| compound | symmetry | case | theory | remark | result |
|---|---|---|---|---|---|
| interstitial B at the metastable form of the Σ5 (310)[001] symmetric tilt grain boundary in θ-CuAl2 | - | one solute atom per 0.91 nm² | RPBE | not checked against measurements | ΔE_seg for the preferred segregation site, vs an interstitial site in bulk CuAl2 (<0 = bound) -0.56 eV |
| Nb2GaC MAX phase | P63/mmc | r2SCAN structure | r2SCAN | - | ρ₀λ product along a (constant mean free path approximation) 10.8 ×10⁻¹⁶ Ω m²; ρλ along the c axis at constant λ 24.6 ×10⁻¹⁶ Ω m²; resistivity times electron mean free path (same λ for all states, from the directional mean of the conductivity) 13.3 ×10⁻¹⁶ Ω m² |